Task: estimate the r2SCAN meta-GGA result for Cd<sub>3</sub>HgMgSe<sub>5</sub> [Cm, monoclinic].
Answer: Mg–neighbour distance averaged over the 4 closest atoms 2.583 Å